| Compound | Space group | Case | Method | Remark | Initial-state Al 2p binding-energy shift from the perfect crystal (one atom 2.6 Å from the defect's centre) [eV] | Initial-state Al 2p binding-energy shift from the perfect crystal (one atom 2.7 Å from the defect's centre) [eV] | Initial-state Al 2p binding-energy shift from the perfect crystal (one atom 3.3 Å from the defect's centre) [eV] | Initial-state Al 2p binding-energy shift from the perfect crystal (one atom 3.5 Å from the defect's centre) [eV] | Initial-state Al 2p binding-energy shift from the perfect crystal (mean over 2 atoms 4.1 Å from the defect's centre) [eV] |
|---|---|---|---|---|---|---|---|---|---|
| wurtzite AlN | P63mc | Zr on Al's site next to Zr on Al's site, charge -2 | DFT (r2SCAN) | such values missed their lab check, which had only other elements | -1.30 | -1.30 | -0.98 | -0.70 | -0.67 |